Computed values

adsorbed HCOO on Mo(321) with preadsorbed F at 10.8 atoms/nm², supercell area of 1.11 nm²; rev-vdW-DF2; closest O(ads)–Mo(surf) contact 2.16 Å; length of the longest O-C bond within the adsorbed species 1.27 Å; C–H bond distance in the adsorbate 1.10 Å